DFT results

Task: estimate the B2GP-PLYP-D3(BJ)//ωB97X-D3(BJ) result for the gas-phase dissociative ionization e⁻ + BCl(OtBu) → BCl + OtBu⁺ (rearranged) + 2 e⁻ (remark: not checked against measurements).
Answer: thermodynamic energy threshold E_thr at 0 K 10.18 eV

Task: estimate the CCSD(T)//ωB97X-D3(BJ) result for the gas-phase dissociative ionization e⁻ + Te(SMe)2 → Te(SMe)⁺ + SMe + 2 e⁻ (remark: not checked against measurements; a ground state's spin is unsure).
Answer: thermodynamic energy threshold E_thr at 0 K 10.31 eV

Task: estimate the r2SCAN-D4//ωB97X-D3(BJ) result for the gas-phase ion-pair formation e⁻ + WF6(SMe2) → WF5(SMe2)⁺ + F⁻ + e⁻ (remark: not checked against measurements).
Answer: thermodynamic energy threshold E_thr at 0 K 8.56 eV

Q: What does ωB97M-V//ωB97X-D3(BJ) give for the gas-phase ion-pair formation e⁻ + Si(OH)3(OEt) → Si(OH)2(OEt)⁺ + OH⁻ + e⁻ (remark: not checked against measurements)?
A: The thermodynamic energy threshold E_thr at 0 K is 10.46 eV.

Q: What does CCSD(T)//ωB97X-D3(BJ) give for the reaction CuF(NH₂)(g) + e⁻ → CuF⁺(g) + NH₂(g) + 2e⁻ (remark: not checked against measurements)?
A: The thermodynamic energy threshold E_thr at 0 K is 13.10 eV.

Task: estimate the B2GP-PLYP-D3(BJ)//ωB97X-D3(BJ) result for the gas-phase dissociative ionization e⁻ + SnH2I → SnHI + H⁺ + 2 e⁻ (remark: not checked against measurements).
Answer: thermodynamic energy threshold E_thr at 0 K 15.07 eV

Q: What does PBE0-D3(BJ)//ωB97X-D3(BJ) give for electron-impact cracking of RuF₃ gas to RuF₂⁺ + F + 2e⁻ (remark: not checked against measurements)?
A: The thermodynamic energy threshold E_thr at 0 K is 13.48 eV.

Q: What does ωB97M-V//ωB97X-D3(BJ) give for dissociative electron capture by gaseous SnO(OH) to give Sn(OH)⁻ and atomic oxygen (remark: not checked against measurements)?
A: The thermodynamic energy threshold E_thr at 0 K is 2.75 eV.

Q: What does B2GP-PLYP-D3(BJ)//ωB97X-D3(BJ) give for dissociative electron capture by gaseous TaO₂(OH) to give TaO(OH)⁻ and atomic oxygen (remark: not checked against measurements)?
A: The thermodynamic energy threshold E_thr at 0 K is 5.61 eV.

Q: What does B2GP-PLYP-D3(BJ)//ωB97X-D3(BJ) give for the gas-phase dissociative ionization e⁻ + InMe3 → InMe2 + CH3⁺ + 2 e⁻ (remark: not checked against measurements)?
A: The thermodynamic energy threshold E_thr at 0 K is 12.40 eV.

Q: What does ωB97M-V//ωB97X-D3(BJ) give for the gas-phase DEA reaction CF₂BrI + e⁻ → CF₂Br + I⁻ (remark: not checked against measurements)?
A: The thermodynamic energy threshold E_thr at 0 K is -0.90 eV.

Task: estimate the r2SCAN-D4//ωB97X-D3(BJ) result for the gas-phase ion-pair formation e⁻ + SiCl2(OMe) → SiCl(OMe)⁺ + Cl⁻ + e⁻ (remark: not checked against measurements).
Answer: thermodynamic energy threshold E_thr at 0 K 8.27 eV

Q: What does r2SCAN-D4//ωB97X-D3(BJ) give for the gas-phase dissociative ionization e⁻ + OsBr2 → OsBr⁺ + Br + 2 e⁻ (remark: not checked against measurements; includes a large, rough spin-orbit shift)?
A: The thermodynamic energy threshold E_thr at 0 K is 11.87 eV.

Q: What does CCSD(T)//ωB97X-D3(BJ) give for B⁺ production in the gas phase through e⁻ + BO → B⁺ + O + 2e⁻ (remark: not checked against measurements)?
A: The thermodynamic energy threshold E_thr at 0 K is 16.43 eV.

Task: estimate the ωB97M-V//ωB97X-D3(BJ) result for the gas-phase ion-pair formation e⁻ + HiPr-fmd → (CH3)2CHNHCHNC(CH3)2⁺ + H⁻ + e⁻ (parent molecule: N,N'-diisopropylformamidine) (remark: not checked against measurements).
Answer: thermodynamic energy threshold E_thr at 0 K 8.04 eV

Task: estimate the CCSD(T)//ωB97X-D3(BJ) result for the gas-phase dissociative ionization e⁻ + MoO2Cl(NH2) → MoO2(NH2)⁺ + Cl + 2 e⁻ (remark: not checked against measurements; some of this molecule's thresholds have a large triples correction).
Answer: thermodynamic energy threshold E_thr at 0 K 12.73 eV

Q: What does r2SCAN-D4//ωB97X-D3(BJ) give for the gas-phase dissociative ionization e⁻ + GeH2(PMe3) → GeH(PMe3) + H⁺ + 2 e⁻ (remark: not checked against measurements)?
A: The thermodynamic energy threshold E_thr at 0 K is 16.47 eV.

Task: estimate the PBE0-D3(BJ)//ωB97X-D3(BJ) result for the gas-phase dissociative electron attachment e⁻ + ZnEt(iBu) → Zn(iBu)⁻ + C2H5 (remark: not checked against measurements).
Answer: thermodynamic energy threshold E_thr at 0 K 1.99 eV

Q: What does CCSD(T)//ωB97X-D3(BJ) give for the gas-phase dissociative electron attachment e⁻ + SnCl2Br2 → SnClBr2⁻ + Cl (remark: not checked against measurements)?
A: The thermodynamic energy threshold E_thr at 0 K is -0.56 eV.

Task: estimate the PBE0-D3(BJ)//ωB97X-D3(BJ) result for the gas-phase dissociative electron attachment e⁻ + ZnMe(OPh) → Zn(OPh) + CH3⁻ (remark: not checked against measurements).
Answer: thermodynamic energy threshold E_thr at 0 K 3.22 eV

Q: What does B2GP-PLYP-D3(BJ)//ωB97X-D3(BJ) give for the gas-phase ion-pair formation e⁻ + Rh(EtCp)(C2H4) → Rh(C2H4)⁺ + EtCp⁻ + e⁻ (remark: not checked against measurements)?
A: The thermodynamic energy threshold E_thr at 0 K is 9.05 eV.

Q: What does r2SCAN-D4//ωB97X-D3(BJ) give for the gas-phase dissociative ionization e⁻ + CF3C≡CH → CF3CC + H⁺ + 2 e⁻ (parent molecule: 3,3,3-trifluoropropyne)?
A: The thermodynamic energy threshold E_thr at 0 K is 19.22 eV.

Task: estimate the B2GP-PLYP-D3(BJ)//ωB97X-D3(BJ) result for the gas-phase dissociative electron attachment e⁻ + ZrCl2(NH2)2 → ZrCl2(NH2) + NH2⁻ (remark: not checked against measurements).
Answer: thermodynamic energy threshold E_thr at 0 K 3.61 eV

Task: estimate the B2GP-PLYP-D3(BJ)//ωB97X-D3(BJ) result for the gas-phase ion-pair formation e⁻ + Rh(dmae) → Rh⁻ + dmae⁺ (rearranged) + e⁻ (dmae: 2-dimethylaminoethoxo) (remark: not checked against measurements; a ground state's spin is unsure; an atom's spin-orbit lowering may be too small).
Answer: thermodynamic energy threshold E_thr at 0 K 7.10 eV